First-principles data

PBE0-D3(BJ) predicts that gaseous ZnH(OH) has a Zn-L bond length (L bound through H) of 1.496 Å, a Zn-L bond length (L bound through O) of 1.765 Å, an intrinsic atomic orbital (IAO) charge of the central Zn atom of 1.20 e and a q(Zn) of the central atom from Bader analysis of 0.94 e.
ωB97X-D3(BJ) predicts that gaseous ZnH(NEtMe)⁺ (doublet, cation of: (ethylmethylamido)hydridozinc) has a centre-to-ligand Zn–H distance of 1.508 Å, a Zn–N separation of 1.949 Å and a ∠H–Zn–N of 178 °.
ωB97X-D3(BJ) gives gaseous ZnH(NEt2) (name: (diethylamido)hydridozinc) a centre-to-ligand Zn–H distance of 1.526 Å, a Zn–N separation of 1.824 Å and a ∠H–Zn–N of 180 °.
ωB97X-D3(BJ) predicts that gaseous ZnH(NH2)⁻ (doublet, anion of: amidohydridozinc) (remark: more diffuse functions might bind the anion more; the ion is at best metastable) has a centre-to-ligand Zn–H distance of 1.608 Å, a Zn–N separation of 1.909 Å and a ∠H–Zn–N of 134 °.
ωB97X-D3(BJ) gives gaseous ZnH(NHtBu)⁺ (doublet, cation of: (tert-butylamido)hydridozinc) a centre-to-ligand Zn–H distance of 1.508 Å, a Zn–N separation of 1.944 Å and a ∠H–Zn–N of 180 °.
ωB97X-D3(BJ) predicts that gaseous ZnH(OMe) (name: hydrido(methoxo)zinc) has a centre-to-ligand Zn–H distance of 1.513 Å, a Zn–O separation of 1.771 Å and a ∠H–Zn–O of 176 °.
ωB97X-D3(BJ) gives gaseous ZnHMe⁺ (doublet, cation of: hydrido(methyl)zinc) a centre-to-ligand Zn–H distance of 1.533 Å, a Zn–C separation of 2.188 Å and a ∠C–Zn–H of 180 °.
ωB97X-D3(BJ) gives gaseous ZnH(NEt2)⁺ (doublet, cation of: (diethylamido)hydridozinc) a centre-to-ligand Zn–H distance of 1.510 Å, a Zn–N separation of 1.948 Å and a ∠H–Zn–N of 180 °.
ωB97X-D3(BJ) predicts that gaseous ZnH(OiPr) (name: hydrido(isopropoxo)zinc) has a centre-to-ligand Zn–H distance of 1.517 Å, a Zn–O separation of 1.777 Å and a ∠H–Zn–O of 175 °.
ωB97X-D3(BJ) gives gaseous ZnH(OH)⁻ (doublet, anion of: hydrido(hydroxo)zinc) (remark: the ion is at best metastable) a centre-to-ligand Zn–H distance of 1.615 Å, a Zn–O separation of 1.886 Å and a ∠H–Zn–O of 130 °.
ωB97X-D3(BJ) gives gaseous ZnH(SMe) (name: hydrido(methanethiolato)zinc) a centre-to-ligand Zn–H distance of 1.531 Å, a Zn–S separation of 2.162 Å and a ∠H–Zn–S of 180 °.
PBE0-D3(BJ) gives gaseous ZnH(NiPr2) a Zn-L bond length (L bound through H) of 1.506 Å, a Zn-L bond length (L bound through N) of 1.816 Å, an intrinsic atomic orbital (IAO) charge of the central Zn atom of 1.17 e and a q(Zn) of the central atom from Bader analysis of 0.87 e.
ωB97X-D3(BJ) predicts that gaseous ZnH(SH) (name: hydrido(sulfanyl)zinc) has a centre-to-ligand Zn–H distance of 1.529 Å, a Zn–S separation of 2.167 Å and a ∠H–Zn–S of 179 °.
ωB97X-D3(BJ) predicts that the metathesis reaction Zn(C2H5)2 + AlH3 → ZnH(C2H5) + AlH2(C2H5) in the gas phase has a new Zn–H bond length in the first product of 1.54 Å, a Mayer's bond order for the new zinc-hydrogen bond in the first-listed product of 0.94, a first product's Hirshfeld charge on zinc of 0.41 e, a r(Al–C) for the bond formed in the second product of 1.95 Å, a Mayer bond order (MBO) of the newly formed Al–C bond in the second product of 1.03 and a net charge on Al in the second product from Hirshfeld population analysis of 0.51 e.
ωB97X-D3(BJ) predicts that gaseous ZnHEt (name: ethylhydridozinc) has a centre-to-ligand Zn–H distance of 1.544 Å, a centre-to-ligand Zn–C distance of 1.952 Å and a ∠C–Zn–H of 180 °.